First-principles data

compound; symmetry; system; functional; remark; result
cubic MnZrF6; Fm-3m; under biaxial strain of -1% in the (001) plane; PBEsol; without LO-TO splitting; top zone-centre optical mode 643 cm⁻¹
Ba3In4O9; R32; -; r2SCAN; -; "mean electronic dielectric constant ε∞ 4.306; long-wavelength refractive index n∞ averaged over polarisation directions 2.075; birefringence Δn (ne − no) 0.047"
ordered Mg0.75Hg0.25S; Cmmm; -; PBEsol; without LO-TO splitting; top zone-centre optical mode 319 cm⁻¹
ordered Sc0.25In0.25Al0.5N; P2/m; at 4 gigapascals; WC; -; calculated smallest direct gap 1.911 eV
LaYBi2O4Se2; Amm2; -; HISS; -; calculated electronic band gap 2.39 eV
Hf3N4; R-3m; -; r2SCAN; -; "lowest optical-branch frequency at the BZ center (negative for an imaginary mode) 60.60 cm⁻¹; mean phonon thermal conductivity κph at a temperature of 300 K 7.296 W/(m K); lattice contribution to the thermal conductivity normal to the c axis at room temperature 8.194 W/(m K); c-axis lattice thermal conductivity at room temperature 5.498 W/(m K); average lattice thermal conductivity of the isotopically pure crystal at room temperature 7.315 W/(m K)"
YMn2SiP; I4mm; -; r2SCAN; -; total magnetic moment per atom 0.84 μB per atom
MgAg2SnSe3Te; Cm; -; r2SCAN; -; "ρ 5.201 g/cm3; ⟨dNN⟩ 2.615 angstrom; lattice parameter a 8.649 angstrom; cell length b 8.496 angstrom; unit-cell edge length c 7.612 angstrom; cell angle beta (conventional cell) 124.3 degrees"